DFT results

Crystal; Symmetry; Case; Functional; Remark; Conduction band minimum below the vacuum level [eV]
Ba3GeO (100); Pnma, #62; 11.3 Å film; DFT-PBEsol; -; 1.76
AgZnInTe3; Cm; (010) surface, 6.7 Å film; DFT-PBEsol; -; 4.24
HgBaKSb (110); F-43m, #216; 14.4 Å film; DFT-HSE06; -; 2.21
Sb4STe5; Cm; sheet, 1 layer; DFT (LDA); doubtful; 4.41
GeBiSbTe4; C2/m, #12; sheet, 2 layers; HSE06@PBE; -; 4.02
GeP; P-3m1; sheet, 3 layers; HSE06+D3(BJ); -; 4.40
In3SeF7; -; Cl substituting for F (site 1 of 3) in a sheet, 1 in 21; DFT-PBEsol; doubtful; 4.41
Cd3Mg2Te5 (11-20); R3m, #160; 4.6 Å film; DFT-HSE06; -; 3.06
CsIF6; R-3; (11-20) surface, 4.1 Å film; r2SCAN+SOC; -; 3.58
Zn2Hg2S3Te (11-20); P3m1, #156; 4.0 Å film; DFT (LDA); -; 3.76
CdV2Cl6; C2/m, #12; sheet, 2 layers; HISS; not the ground state; 2.83
SnCsF2Br (010); Cm, #8; 7.1 Å film; DFT-HSE06; -; 2.11